Calculated properties

Ra₂ScO₃F [I4mm, no. 107] | r²SCAN | formation energy -3.43 eV/atom
TaPtSi [P6̄2m, no. 189] | r²SCAN | reflectance (450 nm) 44 % | reflectance (550 nm) 45 % | reflectance (633 nm) 48 % | reflectance (650 nm) 48 %
K₃Mg₂SbO₆ [C2/m, no. 12] | r²SCAN | electron effective mass 0.44 m_e
Sc₇Zr₂ [Cmcm, no. 63] | r²SCAN | bulk modulus 64 GPa
GdCu₂ScO₄ [P3̄m1, no. 164] | HSE06 | calculated least direct gap 3.78 eV
Sc₄NiGa₁₂ [Im3̄m, no. 229] | r²SCAN | nearest neighbours (Ni–Ga) 2.36 Å | nearest neighbours (Ga–Ga) 2.71 Å | nearest neighbours (Sc–Ga) 2.92 Å
Ru2AuGa3 [P4/mmm] | r²SCAN | electrons per atom (filled shells, Ga 4p) 2.1 | band centre from the Fermi level (filled shells, Ga 4p) -4.55 eV
La2PtAgGe4 [Amm2] | r²SCAN | colour CIELAB (L*) 77 | colour CIELAB (a*) 1 | colour CIELAB (b*) 3 | colour CIELAB (C*) 3
CsK₃Se₂ [Pmc2₁, no. 26] | r2SCAN with spin–orbit coupling | valence spin splitting 0.00 meV | conduction spin splitting 0.00 meV
BaAg₂ThI₈ [P1̄, no. 2] | r2SCAN+rVV10 | volume 42.4 Å³/atom
Bi₄GeTe₆S [P3̄m1, no. 164] | r2SCAN+rVV10 | mean Bader charge (Bi) 0.85 e | mean Bader charge (Ge) 0.48 e | mean Bader charge (Te) -0.48 e | mean Bader charge (S) -1.00 e
BaIn2Ge2 [Pnma] | r²SCAN | states at the Fermi level 0.088 per eV per atom
C16H10HgN4S4 [C2] | r2SCAN+rVV10 | mean Bader charge (Hg) 0.66 e | mean Bader charge (C) 0.15 e | mean Bader charge (N) -1.29 e | mean Bader charge (H) 0.07 e | mean Bader charge (S) 0.38 e
Ca₂ScUO₆ [P2₁/c, no. 14] | r2SCAN+U | electron density of states mass 2.0 m_e | effective density of conduction states at 300 K 6.9e+19 per cm³ | distance to the next conduction band of its spin 0.00 eV | distance to the conduction bottom of the other spin 0.18 eV | hole density of states mass 30 m_e | effective density of valence states at 300 K 4.1e+21 per cm³
Cs₂CdSnF₆ [P4/mmm, no. 123] | r²SCAN | mean Bader charge (Cs) 0.91 e | mean Bader charge (Cd) 1.48 e | mean Bader charge (Sn) 1.66 e | mean Bader charge (F) -0.83 e
HfRh₅Si [P4/mmm, no. 123] | r²SCAN | states at the Fermi level per eV per atom of its element (Hf 5d) 0.43 | states at the Fermi level per eV per atom of its element (Rh 4d) 0.67 | states at the Fermi level per eV per atom of its element (Si 3p) 0.24
H-phase Ti₂CS | r²SCAN | reflectance (450 nm) 34 % | reflectance (550 nm) 45 % | reflectance (633 nm) 51 % | reflectance (650 nm) 51 %
Ca₂Ir₂Si [C2/c, no. 15] | r²SCAN | resistivity times mean free path along worst axis 88.9 ×10⁻¹⁶ Ω m²
K₃H₂I₃ [C2/m, no. 12] | r2SCAN+rVV10 | energy above hull 38 meV/atom | cohesive energy 2.71 eV/atom | density 2.83 g/cm³ | formation energy with spin-orbit coupling -1.223 eV/atom
AmHf(BO₃)₂ [R3̄c, no. 167] | r²SCAN | mean Bader charge (Am) 1.67 e | mean Bader charge (Hf) 2.79 e | mean Bader charge (B) 2.42 e | mean Bader charge (O) -1.55 e
Y₆Cu₁₁O₂₄ [P1̄, no. 2] | r²SCAN | elastic constant (C24) 12.0 GPa | elastic constant (C25) -1.5 GPa | elastic constant (C26) -3.8 GPa | elastic constant (C34) -18.2 GPa | elastic constant (C35) 35.0 GPa | elastic constant (C36) 5.6 GPa
YPt₂Zn₃ [P6/mmm, no. 191] | r²SCAN | shear modulus 54.3 GPa | Young's modulus 144 GPa | Poisson ratio 0.33 | density 11 g/cm³ | hydrostatic bulk modulus 136 GPa | universal anisotropy index 0.07
Eu2SiO4 [Pnma] | r²SCAN | field gradient Vzz (Si) 1.24 ×10²¹ V/m² | field gradient's asymmetry (Si) 0.84
TlPSeS₂ [Immm, no. 71] | HSE06 | calculated least direct gap 2.15 eV | calculated band gap with spin-orbit coupling 2.15 eV | calculated least direct gap with spin-orbit coupling 2.15 eV